DFT results

Within BEEF-vdW, P substituting for S (site 4 of 4) in VSn3S4Te4 [P3m1] (1 in 12) (remark: doubtful: it includes the strain energy of another functional's geometry) is found to have a substitution energy of 1.64 eV.

Within DSH, orthorhombic GaBP2 [No. 26] is found to have a theoretical maximum gap around the Fermi energy of 1.020 eV and a theoretical HOMO-LUMO gap of 1.020 eV.